reactant complex of the gas-phase reaction Ru(dmbd)(CO)2 + cyclo[NHSiH2NHSiH2] → RuH(cyclo[NSiH2NHSiH2])(dmbd)(CO)2, singlet; second reactant: a molecular model of a silazane ring of two Si; surface modeled: silicon nitride; dmbd: 2,3-dimethylbutadiene | ωB97X-D3(BJ) | length of the additional Ru-Si bond between the two reactants 2.42 Å | Mayer bond order (MBO) of the additional Ru–Si bond linking the reactants 0.66 | length of the additional Ru-H bond between the two reactants 1.65 Å | Mayer bond order (MBO) of the additional Ru–H bond linking the reactants 0.51 | total Hirshfeld charge of the reactant 1 fragment 0.16 e
reaction of RuF5 with Si2H6 to form Ru(SiH3)F4 and SiH3F in the gas phase | ωB97X-D3(BJ) (remark: spin-contaminated; a species has a lower, rearranged form; a species is a high-lying doublet, not what would really form) | length of the newly formed Ru–Si bond in the first product 2.41 Å | Mayer bond index for the Ru-Si bond formed in the first product 0.87 | q_Hirshfeld(Ru) in product 1 0.74 e